Compound & Case & Functional & Remark & Result \\
\hline
N on O's site with added H near the interface of amorphous Al2O3 on amorphous In3GaZn2O8 & 2.4 Å into the amorphous In3GaZn2O8 from interface 1 & TASK & one site in one model; one charge is only metastable; the glass itself may hold the carrier; the passivant doesn't stay bonded at the defect; the same calculation in HSE06 missed its lab check & thermodynamic transition level ε(+1/0) relative to the valence band maximum of amorphous In3GaZn2O8 -0.35 eV \\
gallium substituting for hafnium near the interface of amorphous HfO2 on amorphous In3GaZn2O8 & within a-HfO2, 1.9 Å beyond interface 1, first shell of 8 O & TASK & one site in one model; includes a wider rearrangement of the stack; involves a charge at which the stack's own anions bond to each other; not converged with the cell's size; the same calculation in HSE06 missed its lab check & thermodynamic transition level ε(+1/-1) relative to the valence band maximum of amorphous In3GaZn2O8 0.22 eV \\